Calculated properties

a polar Pca2_1 Hf₀.₅Zr₀.₅O₂(001) slab between the Ti faces of two TiN(111) electrodes shorted together (8 cation layers, ordered alloy, rock-salt TiN pseudomorphic to the film, abrupt, single domain, P = 0 for cubic fluorite, electrode metal of the first plane at the top interface substituted by Al, P pointing at the top interface) was studied in r2SCAN+rVV10 (remark: not checked against measurements; electrons in the film probably pin an interface's barrier; the film became distorted at an interface; the reference film became distorted at an interface), where its ΔΦBn at the top interface vs. the unmodified interface equals -0.12 eV.
Within r2SCAN+rVV10, a wurtzite Al₀.₆₇Sc₀.₃₃N(0001) capacitor with short-circuited Pt(111) electrodes (8 cation planes, ordered alloy, rarer cation in zigzag chains, fcc Pt strained to fit, abrupt single-domain slab, top electrode terminated by an Nb plane in place of its first Pt plane, P pointing away from the top interface) (remark: not checked against measurements; an electrode reconstructed) is found to have a ΔΦBn at the top interface vs. the unmodified interface of -1.04 eV.
Within LDA on r2SCAN+rVV10 geometries, (001)-oriented polar orthorhombic Hf₀.₅Zr₀.₅O₂ (space group Pca2_1) between short-circuited (110)-oriented molybdenum electrodes (film of 8 cation layers, cation-ordered alloy, lattice-matched bcc Mo, sharp interfaces and one domain, cubic fluorite as the P = 0 reference, first metal plane of the top electrode made of Ru, P down, away from the top interface) (remark: not checked against measurements) is found to have a ΔΦBn at the top interface vs. the unmodified interface of 0.30 eV.
Within RPBE on r2SCAN+rVV10 geometries, a shorted capacitor of wurtzite Al0.67Sc0.33N (0001) between Ti-ended TiN(111) electrodes (8 cation planes thick, ordered alloy with zigzag chains of the rarer cation, rock-salt TiN strained to fit the film, abrupt single-domain model, with Mo in place of the metal of the electrode's first plane at its top interface, polarized toward the top interface) (remark: not checked against measurements; the electrode is strained by up to 5.6%) is found to have a ΔΦBn at the top interface vs. the unmodified interface of -0.10 eV.
Within r2SCAN+rVV10, (111)-oriented polar orthorhombic Hf₀.₅Zr₀.₅O₂ (space group Pca2_1) between short-circuited (0001)-oriented ruthenium electrodes (6 cation planes thick, ordered alloy, hcp Ru strained to fit the film, abrupt single-domain model, polarization relative to cubic fluorite, Mo replacing the metal in the top electrode's first plane, P pointing toward the top interface) (remark: not checked against measurements) is found to have a ΔΦBn at the top interface vs. the unmodified interface of -0.74 eV.